r²SCAN+D3(BJ)-ATM predicts that ZrNbCGe (No. 164) has an E_form of -0.79 eV per atom.

r2SCAN predicts that LaAu2Si2 (No. 139) has an average DOS within approximately ±0.2 eV of the Fermi level of 0.260 states/eV per atom.

SevenNet-0 (machine-learned potential) gives Ga5N2As3 (R3m) a volume per atom of 19.1 Å³/atom.

PET-OMat-S+D3(BJ) (machine-learned potential) gives NaH2N (P-421m) (-1.5% biaxial strain in the (001) plane) a softest optical mode frequency at q = 0 (negative if unstable) of 146.7 1/cm.

HSE06 predicts that InAl2P2As (No. 119) has a volume per atom of 22.9 Å³/atom.

PBEsol gives MgTiIrGa (No. 216) a bulk modulus B0 of 161 GPa.

SG4 gives GeSiCSn (No. 9) (remark: without LO-TO splitting) a highest phonon wavenumber at q = 0 (without LO–TO splitting) of 760 1/cm.

r2SCAN gives SrAlSi2 (No. 164) (remark: doubtful) an average DOS within approximately ±0.2 eV of the Fermi level of 0.182 states/eV per atom.